compound  space group  method  Reuss bulk modulus at 300 K by r2SCAN [GPa]
BiSc3Te2  Immm  r2SCAN, Reuss's bound at 300 K  61.2
gallium molybdenum oxide Ga6MoO12  R-3  r2SCAN, Reuss's bound at 300 K  211.6